| Formula | System | Method | Remark | W 4f7/2 core-level binding energy relative to EF (calibrated against one experimental peak) [eV] | W 4f7/2 chemical shift referenced to the substrate's own W 4f7/2 line [eV] |
|---|---|---|---|---|---|
| p(2×1)-O/W(110) (0.5 ML, threefold hollow) | surface W atom (bonded to O and 10 W, and to N of the adsorbate; 1.0 Å below the adsorbate-free surface's top heavy atom) beside the adsorbed product of the step SiH3(NiPr2) → SiH3* + NiPr2*, surface coverage 0.88 nm⁻² | PBEsol ΔSCF on r2SCAN+rVV10 geometries | its lab check passed, but had no case like this; the product may have lower forms | 31.69 | 0.30 |